DFT results

monoclinic ordered In<sub>0.875</sub>Ga<sub>0.125</sub>S [Cm] by r²SCAN+D3(BJ) (remark: doubtful: it includes the strain energy of another functional's geometry) → energy of mixing ΔE<sub>mix</sub> (reference states: GaS and InS, both in space group P63/mmc) 11.10 meV atom⁻¹